[Zn(C2H4NO2)3]⁻(aq), distorted octahedral, singlet, ligand bound by 3 amine N and 3 carboxyl O; ligand, in any protonation state: glycinate | ωB97M-V/SMD//B3LYP-D4 with no outer waters | Zn charge in Knizia's intrinsic atomic orbital scheme: 1.52 e | mean intrinsic atomic orbital charge per glycinate ligand: -0.84 e | intrinsic atomic orbital (IAO) charge of the most positive hydrogen: 0.328 e